{"compound": "trigonal CuBe2CoO4", "space_group": "P-3m1", "system": "temperature: 300, mass of: Co, mass: 27.0", "method": "Boltzmann equation in r2SCAN+U, with Co's mass set to 27", "average lattice thermal conductivity at 300 K (BTE, r2SCAN+U) with the atomic mass of one element changed [W/(m K)]": 128.16, "largest eigenvalue of the κ_l tensor at 300 K (Peierls–Boltzmann equation, r2SCAN+U, mass of one species rescaled) [W/(m K)]": 161.09, "lattice thermal conductivity along the least conductive direction at 300 K (BTE, r2SCAN+U, atomic mass of one element modified) [W/(m K)]": 62.30, "ratio of highest to lowest directional lattice thermal conductivity at 300 K from the Boltzmann transport equation with r2SCAN+U and a modified atomic mass for one element": 2.59, "average κ_L without isotope scattering at 300 K (r2SCAN+U BTE, one element's mass changed) [W/(m K)]": 131.36, "r2SCAN+U BTE mode-averaged phonon linewidth normalized by frequency at 300 K with mass substitution on one element [%]": 0.62}
{"compound": "RbCoMn2O6", "space_group": "P-31m", "system": "temperature: 300, mass of: Rb, mass: 39.1", "method": "Boltzmann equation in r2SCAN+U, with Rb's mass set to 39.1", "remark": "without scattering by spins", "average lattice thermal conductivity at 300 K (BTE, r2SCAN+U) with the atomic mass of one element changed [W/(m K)]": 24.47, "largest eigenvalue of the κ_l tensor at 300 K (Peierls–Boltzmann equation, r2SCAN+U, mass of one species rescaled) [W/(m K)]": 35.62, "lattice thermal conductivity along the least conductive direction at 300 K (BTE, r2SCAN+U, atomic mass of one element modified) [W/(m K)]": 2.17, "average κ_L without isotope scattering at 300 K (r2SCAN+U BTE, one element's mass changed) [W/(m K)]": 24.54, "κ_L along a at 300 K (r2SCAN+U BTE, one element's mass changed) [W/(m K)]": 35.62, "κ_lat,b(300 K) from r²SCAN+U BTE calculations with the mass of one atomic species changed [W/(m K)]": 35.62}
{"compound": "tetragonal TaV2O6(PO4)", "space_group": "P4/n", "system": "temperature: 300, mass of: Ta, mass: 92.9", "method": "Boltzmann equation in r2SCAN+U, with Ta's mass set to 92.9", "average lattice thermal conductivity at 300 K (BTE, r2SCAN+U) with the atomic mass of one element changed [W/(m K)]": 4.49, "largest eigenvalue of the κ_l tensor at 300 K (Peierls–Boltzmann equation, r2SCAN+U, mass of one species rescaled) [W/(m K)]": 5.72, "lattice thermal conductivity along the least conductive direction at 300 K (BTE, r2SCAN+U, atomic mass of one element modified) [W/(m K)]": 2.01, "ratio of highest to lowest directional lattice thermal conductivity at 300 K from the Boltzmann transport equation with r2SCAN+U and a modified atomic mass for one element": 2.84, "average κ_L without isotope scattering at 300 K (r2SCAN+U BTE, one element's mass changed) [W/(m K)]": 4.50, "r2SCAN+U BTE mode-averaged phonon linewidth normalized by frequency at 300 K with mass substitution on one element [%]": 2.65}
{"compound": "orthorhombic MoO(OH)", "space_group": "Pmn21", "system": "temperature: 300, mass of: H, mass: 16.0", "method": "Boltzmann equation in r2SCAN+U, with H's mass set to 16", "remark": "without scattering by spins", "average lattice thermal conductivity at 300 K (BTE, r2SCAN+U) with the atomic mass of one element changed [W/(m K)]": 26.65, "largest eigenvalue of the κ_l tensor at 300 K (Peierls–Boltzmann equation, r2SCAN+U, mass of one species rescaled) [W/(m K)]": 28.46, "lattice thermal conductivity along the least conductive direction at 300 K (BTE, r2SCAN+U, atomic mass of one element modified) [W/(m K)]": 25.11, "ratio of highest to lowest directional lattice thermal conductivity at 300 K from the Boltzmann transport equation with r2SCAN+U and a modified atomic mass for one element": 1.13, "average κ_L without isotope scattering at 300 K (r2SCAN+U BTE, one element's mass changed) [W/(m K)]": 27.84, "κ_L along a at 300 K (r2SCAN+U BTE, one element's mass changed) [W/(m K)]": 26.37}
{"compound": "CuPdO2", "space_group": "Pmna", "system": "temperature: 300, mass of: O, mass: 40.0", "method": "Boltzmann equation in r2SCAN+U, with O's mass set to 40", "remark": "without scattering by spins", "average lattice thermal conductivity at 300 K (BTE, r2SCAN+U) with the atomic mass of one element changed [W/(m K)]": 40.01, "largest eigenvalue of the κ_l tensor at 300 K (Peierls–Boltzmann equation, r2SCAN+U, mass of one species rescaled) [W/(m K)]": 43.31, "lattice thermal conductivity along the least conductive direction at 300 K (BTE, r2SCAN+U, atomic mass of one element modified) [W/(m K)]": 36.22, "ratio of highest to lowest directional lattice thermal conductivity at 300 K from the Boltzmann transport equation with r2SCAN+U and a modified atomic mass for one element": 1.20, "average κ_L without isotope scattering at 300 K (r2SCAN+U BTE, one element's mass changed) [W/(m K)]": 41.20, "κ_L along a at 300 K (r2SCAN+U BTE, one element's mass changed) [W/(m K)]": 36.22}
{"compound": "monoclinic Cu2MgO4", "space_group": "P2/m", "system": "temperature: 300, mass of: Mg, mass: 68.0", "method": "Boltzmann equation in r2SCAN+U, with Mg's mass set to 68", "average lattice thermal conductivity at 300 K (BTE, r2SCAN+U) with the atomic mass of one element changed [W/(m K)]": 18.64, "largest eigenvalue of the κ_l tensor at 300 K (Peierls–Boltzmann equation, r2SCAN+U, mass of one species rescaled) [W/(m K)]": 41.12, "lattice thermal conductivity along the least conductive direction at 300 K (BTE, r2SCAN+U, atomic mass of one element modified) [W/(m K)]": 7.24, "ratio of highest to lowest directional lattice thermal conductivity at 300 K from the Boltzmann transport equation with r2SCAN+U and a modified atomic mass for one element": 5.68, "average κ_L without isotope scattering at 300 K (r2SCAN+U BTE, one element's mass changed) [W/(m K)]": 19.16, "r2SCAN+U BTE mode-averaged phonon linewidth normalized by frequency at 300 K with mass substitution on one element [%]": 1.57}
{"compound": "Pt2TiO6", "space_group": "P42/mnm", "system": "temperature: 300, mass of: Pt, mass: 47.9", "method": "Boltzmann equation in r2SCAN+U, with Pt's mass set to 47.9", "average lattice thermal conductivity at 300 K (BTE, r2SCAN+U) with the atomic mass of one element changed [W/(m K)]": 31.89, "largest eigenvalue of the κ_l tensor at 300 K (Peierls–Boltzmann equation, r2SCAN+U, mass of one species rescaled) [W/(m K)]": 37.30, "lattice thermal conductivity along the least conductive direction at 300 K (BTE, r2SCAN+U, atomic mass of one element modified) [W/(m K)]": 29.19, "ratio of highest to lowest directional lattice thermal conductivity at 300 K from the Boltzmann transport equation with r2SCAN+U and a modified atomic mass for one element": 1.28, "average κ_L without isotope scattering at 300 K (r2SCAN+U BTE, one element's mass changed) [W/(m K)]": 32.35, "r2SCAN+U BTE mode-averaged phonon linewidth normalized by frequency at 300 K with mass substitution on one element [%]": 0.74}
{"compound": "3R-CuRhO2", "system": "temperature: 300, mass of: O, mass: 40.0", "method": "Boltzmann equation in r2SCAN+U, with O's mass set to 40", "average lattice thermal conductivity at 300 K (BTE, r2SCAN+U) with the atomic mass of one element changed [W/(m K)]": 46.35, "largest eigenvalue of the κ_l tensor at 300 K (Peierls–Boltzmann equation, r2SCAN+U, mass of one species rescaled) [W/(m K)]": 48.18, "lattice thermal conductivity along the least conductive direction at 300 K (BTE, r2SCAN+U, atomic mass of one element modified) [W/(m K)]": 42.68, "ratio of highest to lowest directional lattice thermal conductivity at 300 K from the Boltzmann transport equation with r2SCAN+U and a modified atomic mass for one element": 1.13, "average κ_L without isotope scattering at 300 K (r2SCAN+U BTE, one element's mass changed) [W/(m K)]": 46.96, "r2SCAN+U BTE mode-averaged phonon linewidth normalized by frequency at 300 K with mass substitution on one element [%]": 0.78}
{"compound": "delafossite CuAlO2", "space_group": "R-3m", "system": "temperature: 300, mass of: Al, mass: 175.0", "method": "Boltzmann equation in r2SCAN+U, with Al's mass set to 175", "average lattice thermal conductivity at 300 K (BTE, r2SCAN+U) with the atomic mass of one element changed [W/(m K)]": 37.20, "largest eigenvalue of the κ_l tensor at 300 K (Peierls–Boltzmann equation, r2SCAN+U, mass of one species rescaled) [W/(m K)]": 45.57, "lattice thermal conductivity along the least conductive direction at 300 K (BTE, r2SCAN+U, atomic mass of one element modified) [W/(m K)]": 33.01, "ratio of highest to lowest directional lattice thermal conductivity at 300 K from the Boltzmann transport equation with r2SCAN+U and a modified atomic mass for one element": 1.38, "average κ_L without isotope scattering at 300 K (r2SCAN+U BTE, one element's mass changed) [W/(m K)]": 37.45, "r2SCAN+U BTE mode-averaged phonon linewidth normalized by frequency at 300 K with mass substitution on one element [%]": 1.25}
{"compound": "tetragonal copper(II) oxide (CuO)", "space_group": "P42/mmc", "system": "temperature: 300, mass of: O, mass: 63.5", "method": "Boltzmann equation in r2SCAN+U, with O's mass set to 63.5", "remark": "without scattering by spins", "average lattice thermal conductivity at 300 K (BTE, r2SCAN+U) with the atomic mass of one element changed [W/(m K)]": 34.61, "largest eigenvalue of the κ_l tensor at 300 K (Peierls–Boltzmann equation, r2SCAN+U, mass of one species rescaled) [W/(m K)]": 41.48, "lattice thermal conductivity along the least conductive direction at 300 K (BTE, r2SCAN+U, atomic mass of one element modified) [W/(m K)]": 20.87, "ratio of highest to lowest directional lattice thermal conductivity at 300 K from the Boltzmann transport equation with r2SCAN+U and a modified atomic mass for one element": 1.99, "average κ_L without isotope scattering at 300 K (r2SCAN+U BTE, one element's mass changed) [W/(m K)]": 35.03, "κ_L along a at 300 K (r2SCAN+U BTE, one element's mass changed) [W/(m K)]": 41.48}
{"compound": "gamma-nickel(II) orthosilicate", "system": "temperature: 300, mass of: Ni, mass: 24.3", "method": "Boltzmann equation in r2SCAN+U, with Ni's mass set to 24.3", "remark": "without scattering by spins", "average lattice thermal conductivity at 300 K (BTE, r2SCAN+U) with the atomic mass of one element changed [W/(m K)]": 38.05, "largest eigenvalue of the κ_l tensor at 300 K (Peierls–Boltzmann equation, r2SCAN+U, mass of one species rescaled) [W/(m K)]": 38.05, "lattice thermal conductivity along the least conductive direction at 300 K (BTE, r2SCAN+U, atomic mass of one element modified) [W/(m K)]": 38.05, "ratio of highest to lowest directional lattice thermal conductivity at 300 K from the Boltzmann transport equation with r2SCAN+U and a modified atomic mass for one element": 1.00, "average κ_L without isotope scattering at 300 K (r2SCAN+U BTE, one element's mass changed) [W/(m K)]": 39.00, "κ_L along a at 300 K (r2SCAN+U BTE, one element's mass changed) [W/(m K)]": 38.05}
{"compound": "Mg2W3O8", "space_group": "P63mc", "system": "temperature: 300, mass of: Mg, mass: 65.4", "method": "Boltzmann equation in r2SCAN+U, with Mg's mass set to 65.4", "average lattice thermal conductivity at 300 K (BTE, r2SCAN+U) with the atomic mass of one element changed [W/(m K)]": 17.58, "largest eigenvalue of the κ_l tensor at 300 K (Peierls–Boltzmann equation, r2SCAN+U, mass of one species rescaled) [W/(m K)]": 21.26, "lattice thermal conductivity along the least conductive direction at 300 K (BTE, r2SCAN+U, atomic mass of one element modified) [W/(m K)]": 10.23, "ratio of highest to lowest directional lattice thermal conductivity at 300 K from the Boltzmann transport equation with r2SCAN+U and a modified atomic mass for one element": 2.08, "average κ_L without isotope scattering at 300 K (r2SCAN+U BTE, one element's mass changed) [W/(m K)]": 18.00, "r2SCAN+U BTE mode-averaged phonon linewidth normalized by frequency at 300 K with mass substitution on one element [%]": 0.83}
{"compound": "monoclinic CsNiO2", "space_group": "C2/m", "system": "temperature: 300, mass of: Cs, mass: 23.0", "method": "Boltzmann equation in r2SCAN+U, with Cs's mass set to 23", "remark": "without scattering by spins", "average lattice thermal conductivity at 300 K (BTE, r2SCAN+U) with the atomic mass of one element changed [W/(m K)]": 4.19, "largest eigenvalue of the κ_l tensor at 300 K (Peierls–Boltzmann equation, r2SCAN+U, mass of one species rescaled) [W/(m K)]": 10.05, "lattice thermal conductivity along the least conductive direction at 300 K (BTE, r2SCAN+U, atomic mass of one element modified) [W/(m K)]": 1.11, "ratio of highest to lowest directional lattice thermal conductivity at 300 K from the Boltzmann transport equation with r2SCAN+U and a modified atomic mass for one element": 9.06, "average κ_L without isotope scattering at 300 K (r2SCAN+U BTE, one element's mass changed) [W/(m K)]": 4.30, "κ_L along a at 300 K (r2SCAN+U BTE, one element's mass changed) [W/(m K)]": 1.40}
{"compound": "CuCo2AuO4", "space_group": "P-6m2", "system": "temperature: 300, mass of: Au, mass: 107.9", "method": "Boltzmann equation in r2SCAN+U, with Au's mass set to 107.9", "average lattice thermal conductivity at 300 K (BTE, r2SCAN+U) with the atomic mass of one element changed [W/(m K)]": 76.54, "largest eigenvalue of the κ_l tensor at 300 K (Peierls–Boltzmann equation, r2SCAN+U, mass of one species rescaled) [W/(m K)]": 88.00, "lattice thermal conductivity along the least conductive direction at 300 K (BTE, r2SCAN+U, atomic mass of one element modified) [W/(m K)]": 53.63, "ratio of highest to lowest directional lattice thermal conductivity at 300 K from the Boltzmann transport equation with r2SCAN+U and a modified atomic mass for one element": 1.64, "average κ_L without isotope scattering at 300 K (r2SCAN+U BTE, one element's mass changed) [W/(m K)]": 77.56, "r2SCAN+U BTE mode-averaged phonon linewidth normalized by frequency at 300 K with mass substitution on one element [%]": 1.32}
{"compound": "rhombohedral NiPd(BO3)2", "space_group": "R-3", "system": "temperature: 300, mass of: Pd, mass: 144.0", "method": "Boltzmann equation in r2SCAN+U, with Pd's mass set to 144", "remark": "without scattering by spins", "average lattice thermal conductivity at 300 K (BTE, r2SCAN+U) with the atomic mass of one element changed [W/(m K)]": 28.50, "largest eigenvalue of the κ_l tensor at 300 K (Peierls–Boltzmann equation, r2SCAN+U, mass of one species rescaled) [W/(m K)]": 32.70, "lattice thermal conductivity along the least conductive direction at 300 K (BTE, r2SCAN+U, atomic mass of one element modified) [W/(m K)]": 20.10, "ratio of highest to lowest directional lattice thermal conductivity at 300 K from the Boltzmann transport equation with r2SCAN+U and a modified atomic mass for one element": 1.63, "average κ_L without isotope scattering at 300 K (r2SCAN+U BTE, one element's mass changed) [W/(m K)]": 29.97, "κ_L along a at 300 K (r2SCAN+U BTE, one element's mass changed) [W/(m K)]": 32.70}
{"compound": "tetragonal CaThV2O8", "space_group": "I-4", "system": "temperature: 300, mass of: Ca, mass: 232.0", "method": "Boltzmann equation in r2SCAN+U, with Ca's mass set to 232", "average lattice thermal conductivity at 300 K (BTE, r2SCAN+U) with the atomic mass of one element changed [W/(m K)]": 2.44, "largest eigenvalue of the κ_l tensor at 300 K (Peierls–Boltzmann equation, r2SCAN+U, mass of one species rescaled) [W/(m K)]": 2.61, "lattice thermal conductivity along the least conductive direction at 300 K (BTE, r2SCAN+U, atomic mass of one element modified) [W/(m K)]": 2.11, "ratio of highest to lowest directional lattice thermal conductivity at 300 K from the Boltzmann transport equation with r2SCAN+U and a modified atomic mass for one element": 1.23, "average κ_L without isotope scattering at 300 K (r2SCAN+U BTE, one element's mass changed) [W/(m K)]": 2.45, "r2SCAN+U BTE mode-averaged phonon linewidth normalized by frequency at 300 K with mass substitution on one element [%]": 2.26}